{"formula": "niobium nitride (Nb2N)", "sg": "P-31m", "case": "vacancy-mediated platinum diffusion, on Nb's site, paired with a vacancy of Nb", "xc": "optB86b-vdW on r2SCAN geometries", "remark": "the same calculation in r2SCAN missed its lab check", "activation energy of diffusion at a fixed vacancy concentration [eV]": 2.73}
{"formula": "8-formula-unit perovskite SrZrO3 cell containing 1 Zn and 2 Nb in place of Zr atoms", "case": "lowest arrangement found, stress-free, space group P-1, pseudocubic axes a ≤ b ≤ c, single domain at 0 K and fixed strain", "xc": "DFT-PBEsol", "remark": "the same calculation in r2SCAN+rVV10 missed its lab check", "mean static permittivity": 49.9, "static permittivity along a": 47.7, "static permittivity along b": 51.8, "static permittivity along c": 50.1}
{"formula": "h-BN-like ZnS with 8.33% Ca substitution on the cation sublattice, layers constrained to be planar", "case": "stress-free, one quasi-random Zn44Ca4S48 cell", "xc": "DFT (LDA)", "remark": "not checked against measurements", "energy relative to the wurtzite phase [meV per formula unit]": 294.8}
{"formula": "formation of Ni(SiClF2)Cl from NiCl2 and SiF2 via gas-phase insertion", "xc": "ωB97X-D3(BJ)", "Ni-Cl distance (reacting bond in the first reactant) [Å]": 2.07, "Ni-Cl Mayer bond order (reacting bond in the first reactant)": 1.15, "Hirshfeld charge on the Ni in the first reactant [e]": 0.41}